Calculations on tetragonal ZrO₂ (P4₂/nmc, tetragonal) ((001) plane strained biaxially by +3%) with GW (G0W0 from PBE) yield a calculated smallest direct gap of 4.952 eV. As measured, ZrO2 (tetragonal, P42/nmc) has a smallest direct gap of 5.87 eV (film, nanostructure, 5 nm layers in Al2O3 nanolaminate, Al2O3 absorption subtracted, optical transmission and reflection).